DFT results

According to HISS, mercury on the zirconium site (Hg_Zr) in monoclinic zirconium(IV) oxide (space group No. 14) (total magnetic moment 0 μB for q = 0 and 1 μB for q = -1, metastable configuration at q = 0) (remark: a lower electronic state was found; one charge is never the lowest (negative U); the carrier changes its orbital on the way; the host also self-traps holes; from an extrapolated curve; such barriers missed their lab check, and real ones can be far lower) has a classical thermal barrier for hole capture from the 1D configuration-coordinate model, starting charge state -1 of 0.06 eV.